Calculated properties

Formula; Symmetry; Theory; Remark; Result
tetragonal Ag2MgGeO4; I-4, no. 82; hybrid DFT (HSE06); -; "n-type Fermi surface complexity factor Nv*K* from HSE06 1; HSE06 conduction-band effective mass in the light-mass direction 0.34 m0; HSE06 conduction-band effective mass in the heavy-mass direction 0.35 m0; assured HSE06 conduction-band complexity factor 1; assured conduction-band density of states effective mass at the HSE06 level 0.34 m0; smallest HSE06 direct gap between the first and second conduction bands near the band edge (up to 5 eV) 4.69 eV"
Be2GeSiN4; Pc; hybrid DFT (HSE06); -; "n-type Fermi surface complexity factor Nv*K* from HSE06 2.1; HSE06 conduction-band effective mass in the light-mass direction 0.38 m0; HSE06 conduction-band effective mass in the heavy-mass direction 0.69 m0; minimum same-k energy spacing from the lowest conduction band to the next near the conduction band minimum in HSE06 0.35 eV; assured HSE06 conduction-band complexity factor 1.6; assured conduction-band density of states effective mass at the HSE06 level 0.70 m0"
monoclinic HoTaO4 (holmium tantalate); P2/c, no. 13; hybrid DFT (HSE06); without spin-orbit coupling; "n-type Fermi surface complexity factor Nv*K* from HSE06 2.1; HSE06 conduction-band effective mass in the light-mass direction 1.19 m0; HSE06 conduction-band effective mass in the heavy-mass direction 2.52 m0; minimum same-k energy spacing from the lowest conduction band to the next near the conduction band minimum in HSE06 0.14 eV; assured HSE06 conduction-band complexity factor 2.1; assured conduction-band density of states effective mass at the HSE06 level 2.95 m0"
hexagonal Ba3MgSb2O9; P63/mmc, no. 194; hybrid DFT (HSE06); -; "n-type Fermi surface complexity factor Nv*K* from HSE06 1; HSE06 conduction-band effective mass in the light-mass direction 0.37 m0; HSE06 conduction-band effective mass in the heavy-mass direction 0.42 m0; minimum same-k energy spacing from the lowest conduction band to the next near the conduction band minimum in HSE06 0.75 eV; assured HSE06 conduction-band complexity factor 1; assured conduction-band density of states effective mass at the HSE06 level 0.39 m0"
zircon-type ScAsO4; I41/amd; hybrid DFT (HSE06); -; "n-type Fermi surface complexity factor Nv*K* from HSE06 1; HSE06 conduction-band effective mass in the light-mass direction 0.53 m0; HSE06 conduction-band effective mass in the heavy-mass direction 0.59 m0; minimum same-k energy spacing from the lowest conduction band to the next near the conduction band minimum in HSE06 1.06 eV; assured HSE06 conduction-band complexity factor 1; assured conduction-band density of states effective mass at the HSE06 level 0.55 m0"
thortveitite-type magnesium pyroarsenate; -; hybrid DFT (HSE06); -; "n-type Fermi surface complexity factor Nv*K* from HSE06 1; HSE06 conduction-band effective mass in the light-mass direction 0.37 m0; HSE06 conduction-band effective mass in the heavy-mass direction 0.46 m0; assured HSE06 conduction-band complexity factor 1; assured conduction-band density of states effective mass at the HSE06 level 0.42 m0; smallest HSE06 direct gap between the first and second conduction bands near the band edge (up to 5 eV) 3.57 eV"
triclinic Ba4Pt3O9; P1, no. 1; hybrid DFT (HSE06); -; "n-type Fermi surface complexity factor Nv*K* from HSE06 1; HSE06 conduction-band effective mass in the light-mass direction 2.61 m0; HSE06 conduction-band effective mass in the heavy-mass direction 10.34 m0; minimum same-k energy spacing from the lowest conduction band to the next near the conduction band minimum in HSE06 0.02 eV; assured HSE06 conduction-band complexity factor 1; assured conduction-band density of states effective mass at the HSE06 level 3.70 m0"
hexagonal Ba2InAlO5; P63/mmc, no. 194; hybrid DFT (HSE06); -; "n-type Fermi surface complexity factor Nv*K* from HSE06 1; HSE06 conduction-band effective mass in the light-mass direction 0.47 m0; HSE06 conduction-band effective mass in the heavy-mass direction 0.48 m0; minimum same-k energy spacing from the lowest conduction band to the next near the conduction band minimum in HSE06 0.19 eV; assured HSE06 conduction-band complexity factor 1; assured conduction-band density of states effective mass at the HSE06 level 0.46 m0"
Sn2Ge2O7; C2; hybrid DFT (HSE06); -; "n-type Fermi surface complexity factor Nv*K* from HSE06 1.1; HSE06 conduction-band effective mass in the light-mass direction 0.74 m0; HSE06 conduction-band effective mass in the heavy-mass direction 1.71 m0; minimum same-k energy spacing from the lowest conduction band to the next near the conduction band minimum in HSE06 2.08 eV; assured HSE06 conduction-band complexity factor 1.1; assured conduction-band density of states effective mass at the HSE06 level 1.22 m0"
alpha-strontium uranate; -; hybrid DFT (HSE06); -; "n-type Fermi surface complexity factor Nv*K* from HSE06 3.3; HSE06 conduction-band effective mass in the light-mass direction 4.71 m0; minimum same-k energy spacing from the lowest conduction band to the next near the conduction band minimum in HSE06 0.30 eV; assured HSE06 conduction-band complexity factor 3.3; assured conduction-band density of states effective mass at the HSE06 level 10.49 m0; smallest HSE06 direct gap between the first and second conduction bands near the band edge (up to 5 eV) 0.30 eV"
tetragonal Ca2YW2O8(AsO4); I41/a, no. 88; hybrid DFT (HSE06); -; "n-type Fermi surface complexity factor Nv*K* from HSE06 0.8; HSE06 conduction-band effective mass in the light-mass direction 1.84 m0; HSE06 conduction-band effective mass in the heavy-mass direction 5.30 m0; minimum same-k energy spacing from the lowest conduction band to the next near the conduction band minimum in HSE06 0.00 eV; assured HSE06 conduction-band complexity factor 0.8; assured conduction-band density of states effective mass at the HSE06 level 2.08 m0"
tetragonal Mg2GaPN4; I-4, no. 82; hybrid DFT (HSE06); -; "n-type Fermi surface complexity factor Nv*K* from HSE06 1.5; HSE06 conduction-band effective mass in the light-mass direction 0.47 m0; HSE06 conduction-band effective mass in the heavy-mass direction 0.64 m0; minimum same-k energy spacing from the lowest conduction band to the next near the conduction band minimum in HSE06 0.05 eV; assured HSE06 conduction-band complexity factor 1.5; assured conduction-band density of states effective mass at the HSE06 level 0.68 m0"